First-principles data

Sc2H2FBr3 (P3m1) by evGW@r²SCAN -> theoretical bandgap 5.80 eV